DFT results

Task: estimate the PET-MAD-S 1.6 (machine-learned potential) result for CaAg4P2 (Cmmm) (remark: without LO-TO splitting).
Answer: maximum zone-center phonon frequency (no LO-TO splitting) 355 cm⁻¹

Task: estimate the HSE12s result for Cd6Ni (R-3) (remark: without LO-TO splitting).
Answer: maximum zone-center phonon frequency (no LO-TO splitting) 146 cm⁻¹

Q: What does MACE-MPA-0 (machine-learned potential) give for tetragonal Fe-Pt-Ag-Ga compound FePt4AgGa2 (P4/mmm, no. 123) (remark: not the ground state; without LO-TO splitting)?
A: The maximum zone-center phonon frequency (no LO-TO splitting) is 206 cm⁻¹.

Q: What does DFT-HSE06 give for orthorhombic hafnium zirconium titanium nitride (Hf2ZrTiN4) (Pmmm, no. 47) (remark: without LO-TO splitting)?
A: The maximum zone-center phonon frequency (no LO-TO splitting) is 582 cm⁻¹.